Q: What does HSE06 give for Ce on B's site in h-BN (space group P63/mmc) (with the pure elements as reservoirs) (remark: a hybrid suits this metal reservoir poorly; not checked against measurements)?
A: The E_form (E_F at midgap) is 3.55 eV, the lowest-formation-energy charge state at midgap is 0.00 e, the formation energy in the +1 charge state with the Fermi level at the valence band maximum is 1.36 eV, the formation energy in the 0 charge state with the Fermi level at the valence band maximum is 3.55 eV, the formation energy in the -1 charge state with the Fermi level at the valence band maximum is 8.47 eV and the formation energy in the -2 charge state with the Fermi level at the valence band maximum is 13.94 eV.

Task: estimate the r2SCAN with HSE06 band edges result for a silicon dopant on a lithium site in trigonal lithium niobate (using elemental reference phases for the atomic chemical potentials) (remark: not checked against measurements).
Answer: E_form (E_F at midgap) -2.83 eV and lowest-formation-energy charge state at midgap 3 e

Task: estimate the rev-vdW-DF2 with HSE06 band edges result for a rhenium dopant on a scandium site in ordered Sc0.125Al0.875N (space group Cm, no. 8) (chemically ordered alloy, elemental reservoirs (Δμ_i = 0 for all species)) (remark: not checked against measurements).
Answer: E_form (E_F at midgap) 6.12 eV and lowest-formation-energy charge state at midgap 1 e

Task: estimate the HSE06 result for Ga on C's site in 3C-SiC (space group F-43m) (with the pure elements as reservoirs) (remark: not checked against measurements).
Answer: E_form (E_F at midgap) 6.59 eV, lowest-formation-energy charge state at midgap 1 e, formation energy in the +3 charge state with the Fermi level at the valence band maximum 4.71 eV, formation energy in the +2 charge state with the Fermi level at the valence band maximum 4.72 eV, formation energy in the +1 charge state with the Fermi level at the valence band maximum 5.48 eV and formation energy in the 0 charge state with the Fermi level at the valence band maximum 6.66 eV

Task: estimate the r2SCAN with HSE06 band edges result for a chlorine dopant on a phosphorus site in 3C-gallium phosphide (using elemental reference phases for the atomic chemical potentials) (remark: not checked against measurements).
Answer: E_form (E_F at midgap) 1.33 eV and lowest-formation-energy charge state at midgap 2 e

Q: What does HSE06 give for a hafnium dopant on a titanium site in rutile titanium dioxide (space group P4_2/mnm, no. 136) (using elemental reference phases for the atomic chemical potentials) (remark: a hybrid suits this metal reservoir poorly; not checked against measurements)?
A: The E_form (E_F at midgap) is -0.99 eV, the lowest-formation-energy charge state at midgap is 0.00 e and the formation energy in the 0 charge state with the Fermi level at the valence band maximum is -0.99 eV.

Q: What does r2SCAN with HSE06 band edges give for a lanthanum dopant on an aluminum site in wurtzite aluminum nitride (space group P6_3mc, no. 186) (using elemental reference phases for the atomic chemical potentials) (remark: not converged with the cell's size; not checked against measurements)?
A: The E_form (E_F at midgap) is 3.33 eV and the lowest-formation-energy charge state at midgap is 0.00 e.

Q: What does HSE06 give for interstitial P in rutile MgF2 (space group P42/mnm) (with the pure elements as reservoirs) (remark: a lower state may be missing; not checked against measurements)?
A: The E_form (E_F at midgap) is 6.32 eV, the lowest-formation-energy charge state at midgap is 1 e, the formation energy in the +3 charge state with the Fermi level at the valence band maximum is -7.03 eV, the formation energy in the +2 charge state with the Fermi level at the valence band maximum is -3.04 eV, the formation energy in the +1 charge state with the Fermi level at the valence band maximum is 1.58 eV and the formation energy in the 0 charge state with the Fermi level at the valence band maximum is 7.58 eV.

Task: estimate the HSE06 result for an interstitial platinum atom in 2H-molybdenum disulfide (using elemental reference phases for the atomic chemical potentials) (remark: a lower state may be missing; a hybrid suits this metal reservoir poorly; not checked against measurements).
Answer: E_form (E_F at midgap) 1.63 eV, lowest-formation-energy charge state at midgap 0.00 e and formation energy in the 0 charge state with the Fermi level at the valence band maximum 1.63 eV

Q: What does HSE06 give for a vanadium dopant on a lanthanum site in hexagonal lanthanum oxide (using elemental reference phases for the atomic chemical potentials) (remark: a hybrid suits this metal reservoir poorly; not checked against measurements)?
A: The E_form (E_F at midgap) is 2.35 eV, the lowest-formation-energy charge state at midgap is 1 e, the formation energy in the +2 charge state with the Fermi level at the valence band maximum is -2.75 eV, the formation energy in the +1 charge state with the Fermi level at the valence band maximum is -0.29 eV, the formation energy in the 0 charge state with the Fermi level at the valence band maximum is 2.74 eV and the formation energy in the -1 charge state with the Fermi level at the valence band maximum is 7.02 eV.

Task: estimate the rev-vdW-DF2 with HSE06 band edges result for interstitial Al in tetragonal PbTiO3 (space group P4mm) (with the pure elements as reservoirs) (remark: a lower state may be missing; not checked against measurements).
Answer: E_form (E_F at midgap) -1.77 eV and lowest-formation-energy charge state at midgap 3 e

Task: estimate the HSE06 result for Sn on Ge's site in cristobalite-like GeSe2 (space group I-42d) (with the pure elements as reservoirs) (remark: not checked against measurements).
Answer: E_form (E_F at midgap) -0.04 eV, lowest-formation-energy charge state at midgap 0.00 e, formation energy in the 0 charge state with the Fermi level at the valence band maximum -0.04 eV and formation energy in the -2 charge state with the Fermi level at the valence band maximum 4.39 eV